formula  case  method  remark  cut-off frequency below which phonon modes account for 50% of the lattice heat conduction [THz]  phonon MFP at 50% thermal conductivity accumulation [nm]
ZnSe  Si(Zn) center, charge state +2, free-carrier scattering neglected, defect concentration 1 × 10²⁰ cm⁻³, T = 300 K, RTA  HSE06 (partly with r2SCAN force constants) + T-matrix and Boltzmann transport  the same calculation in r2SCAN missed its lab check on dopants that give free carriers; the defect's scattering is probably a little low  1.2  160